Calculated properties

r2SCAN+rVV10 predicts that zinc hexathiohypodiphosphate [P-1, No. 2] has a field gradient Vzz (Zn) of 3.93 ×10²¹ V/m², a field gradient's asymmetry (Zn) of 0.83, a quadrupole coupling size (Zn) of 11.6 MHz, a highest NQR line (Zn) of 3.15 MHz, a field gradient Vzz (P) of 1.69 ×10²¹ V/m² and a field gradient's asymmetry (P) of 0.41.
r²SCAN predicts that Ti2GaC [R-3m, No. 166] has a field gradient Vzz (Ti) of 2.15 ×10²¹ V/m², a field gradient's asymmetry (Ti) of 0.00, a quadrupole coupling size (Ti) of 12.8 MHz, a highest NQR line (Ti) of 2.75 MHz, a field gradient Vzz (Ga) of -16.5 ×10²¹ V/m² and a field gradient's asymmetry (Ga) of 0.00.
r2SCAN+rVV10 gives ZrGeTeSe3 [Cmc21, No. 36] a field gradient Vzz (Zr) of -2.96 ×10²¹ V/m², a field gradient's asymmetry (Zr) of 0.63, a quadrupole coupling size (Zr) of 12.6 MHz, a highest NQR line (Zr) of 3.55 MHz, a field gradient Vzz (Ge) of -12.2 ×10²¹ V/m² and a field gradient's asymmetry (Ge) of 0.26.
r²SCAN predicts that BaPtZn2P [I4mm, No. 107] has a field gradient Vzz (Ba) of 9.19 ×10²¹ V/m², a field gradient's asymmetry (Ba) of 0.00, a quadrupole coupling size (Ba) of 52.4 MHz, a highest NQR line (Ba) of 26.2 MHz, a field gradient Vzz (Zn) of 3.17 ×10²¹ V/m² and a field gradient's asymmetry (Zn) of 0.84.